DFT results

H at an interstitial site in a-In₂O₃, charge: -1, H–In bonds: 2.05 Å, 2.08 Å, 2.44 Å, H to nearest O: 2.56 Å by r2SCAN (remark: a learned potential made the glass; this method's wavenumbers just missed their lab check) -> highest H vibrational frequency in the harmonic approximation 1090 cm⁻¹, H Bader charge -0.53 e
H_i in a-In-Ga-Zn-O (In:Ga:Zn = 1:1:2), q = -1, H–Zn = 1.53 Å, H–In = 1.97 Å, nearest O at 2.52 Å from H by r2SCAN (remark: a learned potential made the glass; this method's wavenumbers just missed their lab check) -> highest H vibrational frequency in the harmonic approximation 2007 cm⁻¹, H Bader charge -0.41 e
substitutional H on an O site in amorphous gallium zinc oxide (Ga/Zn = 1/5), charge: -1, H–Zn bonds: 1.70 Å, 2.04 Å, 2.05 Å, H to nearest O: 2.50 Å by r2SCAN (remark: a learned potential made the glass; this method's wavenumbers just missed their lab check) -> highest H vibrational frequency in the harmonic approximation 1298 cm⁻¹, H Bader charge -0.45 e
an O vacancy holding one H in amorphous In-Zn oxide (In:Zn = 1:3), charge -1, with H bonded to Zn at 1.63 Å, Zn at 1.66 Å, and 2.32 Å from the nearest O by r2SCAN (remark: a learned potential made the glass; this method's wavenumbers just missed their lab check) -> highest H vibrational frequency in the harmonic approximation 1639 cm⁻¹, H Bader charge -0.40 e
substitutional hydrogen on an oxygen site, H_O, in amorphous indium gallium zinc oxide (In:Ga:Zn = 3:2:1), charge +1, with H bonded to In at 1.89 Å, In at 2.15 Å, In at 2.32 Å, In at 2.44 Å, and 2.56 Å from the nearest O by r2SCAN (remark: a learned potential made the glass; this method's wavenumbers just missed their lab check) -> highest H vibrational frequency in the harmonic approximation 1330 cm⁻¹, H Bader charge -0.50 e
substitutional H on an O site in amorphous indium tungsten oxide (In/W = 14/1), H bound to a pair of In atoms at distances of 1.71 and 2.06 Å, q = -1, no O closer to H than the one at 2.38 Å by r2SCAN (remark: a learned potential made the glass; this method's wavenumbers just missed their lab check) -> highest H vibrational frequency in the harmonic approximation 1891 cm⁻¹, H Bader charge -0.40 e
interstitial hydrogen in amorphous indium gallium oxide (In:Ga = 1:5), -1 charge state, H–Ga bond length 1.61 Å, shortest H···O distance 2.51 Å by r2SCAN (remark: a learned potential made the glass; this method's wavenumbers just missed their lab check) -> highest H vibrational frequency in the harmonic approximation 1723 cm⁻¹, H Bader charge -0.46 e
an O vacancy holding one H in amorphous In-Ga-Zn oxide (In:Ga:Zn = 3:1:1), charge +1, with H bonded to Zn at 1.68 Å, In at 1.79 Å, and 2.44 Å from the nearest O by r2SCAN (remark: a learned potential made the glass; this method's wavenumbers just missed their lab check) -> highest H vibrational frequency in the harmonic approximation 1559 cm⁻¹, H Bader charge -0.38 e
interstitial H in amorphous In-Zn oxide (In:Zn = 2:1), charge -1, with H bonded to In at 1.91 Å, In at 1.92 Å, and 2.46 Å from the nearest O by r2SCAN (remark: a learned potential made the glass; this method's wavenumbers just missed their lab check) -> highest H vibrational frequency in the harmonic approximation 1321 cm⁻¹, H Bader charge -0.42 e
substitutional H on an O site in amorphous gallium zinc oxide (Ga/Zn = 1/2), q = +1, H–Ga = 1.66 Å, H–Zn = 1.76 Å, nearest O at 2.64 Å from H by r2SCAN (remark: a learned potential made the glass; this method's wavenumbers just missed their lab check) -> highest H vibrational frequency in the harmonic approximation 1644 cm⁻¹, H Bader charge -0.44 e
H_i in a-In-Ga-Zn-O (In:Ga:Zn = 3:1:2), H bound to a pair of In atoms at distances of 1.90 and 1.95 Å, q = -1, no O closer to H than the one at 2.47 Å by r2SCAN (remark: a learned potential made the glass; this method's wavenumbers just missed their lab check) -> highest H vibrational frequency in the harmonic approximation 1323 cm⁻¹, H Bader charge -0.44 e
H_i in amorphous InGaZnO₄ with a low mass density of 5.53 g/cm³, H bound to a pair of Zn atoms at distances of 1.56 and 1.81 Å, q = -1, no O closer to H than the one at 2.55 Å by r2SCAN (remark: a learned potential made the glass; this method's wavenumbers just missed their lab check) -> highest H vibrational frequency in the harmonic approximation 1750 cm⁻¹, H Bader charge -0.39 e
substitutional hydrogen on an oxygen site, H_O, in amorphous indium gallium zinc oxide (In:Ga:Zn = 1:2:1), -1 charge state, H–Ga bond length 1.53 Å, shortest H···O distance 2.55 Å by r2SCAN (remark: a learned potential made the glass; this method's wavenumbers just missed their lab check) -> highest H vibrational frequency in the harmonic approximation 2030 cm⁻¹, H Bader charge -0.40 e
H_i in a-In-Ga-Zn-O (In:Ga:Zn = 1:3:2), H bound to a pair of Zn atoms at distances of 1.65 and 1.69 Å, q = -1, no O closer to H than the one at 2.53 Å by r2SCAN (remark: a learned potential made the glass; this method's wavenumbers just missed their lab check) -> highest H vibrational frequency in the harmonic approximation 1760 cm⁻¹, H Bader charge -0.45 e
H_i in a-In-Ga-Zn-O (In:Ga:Zn = 1:1:4), -1 charge state, H–Ga bond length 1.56 Å, shortest H···O distance 2.61 Å by r2SCAN (remark: a learned potential made the glass; this method's wavenumbers just missed their lab check) -> highest H vibrational frequency in the harmonic approximation 1910 cm⁻¹, H Bader charge -0.39 e
H_i in a-In-Ga-Zn-O (In:Ga:Zn = 2:1:3), charge: -1, H–Zn bonds: 1.55 Å, 1.75 Å, 1.92 Å, H to nearest O: 2.13 Å by r2SCAN (remark: a learned potential made the glass; this method's wavenumbers just missed their lab check) -> highest H vibrational frequency in the harmonic approximation 2003 cm⁻¹, H Bader charge -0.42 e